First-principles data

- ditantalum nitride (Ta$_{2}$N) (space group P$\bar{3}$1m), interstitial Na (Na$_{i}$) diffusion: RPBE on r2SCAN geometries (remark: not checked against measurements) barrier to migration parallel to the (001) plane 0.66 eV, migration barrier in all three dimensions 1.14 eV, transition-state solution energy of Na, highest saddle, vs. elemental bulk Na 9.40 eV
- wurtzite CdSe (P63mc) with In on 1.39% of the Cd sites (2.4×10²⁰ cm⁻³), periodic array of neutral dopants, at the undoped r2SCAN+rVV10 lattice, no spin-orbit coupling: r2SCAN (remark: the same calculation in HSE06 missed its lab check) computed dopant-induced band-gap change ΔE$_{g}$ between host-derived band edges -0.034 eV
- Ga dangling bond with N_3 back-bonding and an added H, near the Si$_{3}$N$_{4}$/Al$_{0.25}$Ga$_{0.75}$N interface on the polar faces, 0.6 Å into the Al0.25Ga0.75N from interface 1, the metal face, (0001), of Al0.25Ga0.75N against Si3N4: r2SCAN (remark: one site in one model; a lower structure may be missing; not checked against measurements) hydrogen binding energy referenced to the isolated atom (Fermi energy at the center of the Al$_{0.25}$Ga$_{0.75}$N bandgap, positive if favorable) 2.80 eV
- dimerized Si(100) slab (2×1 reconstruction, one terminal H per dimer atom), band of the C-C stretch of CH bonded to two C and Ru (mixed with the bend of CH bonded to two C and Ru; the 3rd highest in wavenumber of 3 such; 2 modes per cell) at the reacting site after the step Si-H* + Ru(EtCp)(dmpd) → Si-Ru(EtCp)* + Hdmpd (dmpd = 2,4-dimethylpentadienyl), 1.2 nm² cell: r2SCAN+rVV10 (remark: the product may have lower forms) ω$_{harm}$ (intensity-weighted mean) 1375 cm^-1, vibrational wavenumber in the harmonic approximation with hydrogen exchanged for deuterium 1313 cm^-1
- α-cristobalite SiO2(101) with 4.9 single silanols per nm², O atom (in C4H10AlO3; bonded to 2 O) of the adsorbed product of the step O-AlEt2* + O3 → O-AlEt(CH2CH2-OOOH)* (earlier: AlEt3 monomer binds at O-H and loses Et as C2H6), coverage 0.61 per nm²: HSE06 ΔSCF on r2SCAN+rVV10 geometries (remark: its lab check passed, but had no case like this; the product may have lower forms; less sure, as electrons probably drifted into a level that the hole pulls down) E$_{B}$(O 1s) (adsorbate-free surface E$_{vac}$ = 0, calibrated to one experimental line) 540.23 eV, E$_{B}$(O 1s) − E$_{B}$(substrate O 1s) 2.28 eV
- amorphous In-Zn oxide (In:Zn = 1:1), In atom (bonded to 6 O at 2.13 to 2.29 Å), defect-free, quenched sample 5: LAK on r2SCAN geometries (remark: such values missed their lab check, which had only other elements; a learned potential made the glass; the sign means little, as η is near 1) C_Q(¹¹⁵In) 169 MHz
- surface reaction WOCl$_{4}$_ad → WOCl$_{3}$_ad + Cl_ad on Si-terminated WSi$_{2}$(112) (tetragonal phase) in the presence of 5.6 coadsorbed I per nm², 1.24 nm² cell: harmonic transition-state theory on rev-vdW-DF2 (remark: this method missed its lab check on clean surfaces' barriers; the surface itself rearranges; the layer rearranges into a higher form than its reference, and a lower one may exist; the layer has a lower arrangement that the search missed; the barrier may be too high, as the path starts above the reactants' lowest state; the saddle has no imaginary mode on a rigid slab; may include a further rebuilding of the surface; may be too fast, as any rise to the separated fragments isn't counted) log10(k$_{f}$/s⁻¹) at 200 °C 3.5, log10(k$_{f}$/s⁻¹) at 300 °C 5.0, log10(k$_{f}$/s⁻¹) at 400 °C 6.1
- hafnium mononitride (HfN) (space group Fm$\bar{3}$m), self-supporting film (orientation (100), thickness 0.45 nm), 2 atomic layers, 300 K, current along [011]: RPBE on rescaled r2SCAN geometries (remark: not checked against measurements) ballistic electrical conductance per unit width with a rigid -0.2 eV shift of the Fermi level 7.10 G₀/nm, ballistic electrical conductance per unit width with a rigid -0.1 eV shift of the Fermi level 7.53 G₀/nm, ballistic electrical conductance per unit width with a rigid +0.1 eV shift of the Fermi level 7.19 G₀/nm, ballistic electrical conductance per unit width with a rigid +0.2 eV shift of the Fermi level 7.37 G₀/nm